{"compound": "V3P", "space_group": "I-4", "method": "r2SCAN", "volume-normalised absorption cross-section of a small spherical particle in water over 400–700 nm [μm²/μm³]": 11, "volume-normalised absorption cross-section of a small spherical particle in water over 700–1350 nm [μm²/μm³]": 3.7}
{"compound": "In3La2Pd4", "space_group": "No. 64", "method": "r2SCAN", "volume-normalised absorption cross-section of a small spherical particle in water over 400–700 nm [μm²/μm³]": 20, "volume-normalised absorption cross-section of a small spherical particle in water over 700–1350 nm [μm²/μm³]": 5.9}
{"compound": "Ga2NbV2", "space_group": "No. 12", "method": "r2SCAN", "volume-normalised absorption cross-section of a small spherical particle in water over 400–700 nm [μm²/μm³]": 11, "volume-normalised absorption cross-section of a small spherical particle in water over 700–1350 nm [μm²/μm³]": 4.1}
{"compound": "GeHf", "space_group": "No. 225", "method": "r2SCAN", "volume-normalised absorption cross-section of a small spherical particle in water over 400–700 nm [μm²/μm³]": 13, "volume-normalised absorption cross-section of a small spherical particle in water over 700–1350 nm [μm²/μm³]": 5.4}
{"compound": "Ca2CuSn2", "space_group": "No. 12", "method": "r2SCAN", "volume-normalised absorption cross-section of a small spherical particle in water over 400–700 nm [μm²/μm³]": 15, "volume-normalised absorption cross-section of a small spherical particle in water over 700–1350 nm [μm²/μm³]": 5.8}
{"compound": "Ru2Be3", "space_group": "P4/mbm", "method": "r2SCAN", "volume-normalised absorption cross-section of a small spherical particle in water over 400–700 nm [μm²/μm³]": 11, "volume-normalised absorption cross-section of a small spherical particle in water over 700–1350 nm [μm²/μm³]": 3.2}
{"compound": "IrPdTi4", "space_group": "No. 123", "method": "r2SCAN", "volume-normalised absorption cross-section of a small spherical particle in water over 400–700 nm [μm²/μm³]": 13, "volume-normalised absorption cross-section of a small spherical particle in water over 700–1350 nm [μm²/μm³]": 3.9}
{"compound": "MgAg5Ga6", "space_group": "C2/m", "method": "r2SCAN", "volume-normalised absorption cross-section of a small spherical particle in water over 400–700 nm [μm²/μm³]": 11, "volume-normalised absorption cross-section of a small spherical particle in water over 700–1350 nm [μm²/μm³]": 2.1}
{"compound": "Co6MoV", "space_group": "No. 123", "method": "r2SCAN", "volume-normalised absorption cross-section of a small spherical particle in water over 400–700 nm [μm²/μm³]": 6.6, "volume-normalised absorption cross-section of a small spherical particle in water over 700–1350 nm [μm²/μm³]": 1.9}
{"compound": "MgInSn6", "space_group": "P4/mmm", "method": "r2SCAN", "volume-normalised absorption cross-section of a small spherical particle in water over 400–700 nm [μm²/μm³]": 4.5, "volume-normalised absorption cross-section of a small spherical particle in water over 700–1350 nm [μm²/μm³]": 1.2}
{"compound": "AgGe2Sc2", "space_group": "No. 127", "method": "r2SCAN", "volume-normalised absorption cross-section of a small spherical particle in water over 400–700 nm [μm²/μm³]": 15, "volume-normalised absorption cross-section of a small spherical particle in water over 700–1350 nm [μm²/μm³]": 7.0}
{"compound": "Cu2Zn15Zr2", "space_group": "No. 166", "method": "r2SCAN", "volume-normalised absorption cross-section of a small spherical particle in water over 400–700 nm [μm²/μm³]": 12, "volume-normalised absorption cross-section of a small spherical particle in water over 700–1350 nm [μm²/μm³]": 5.4}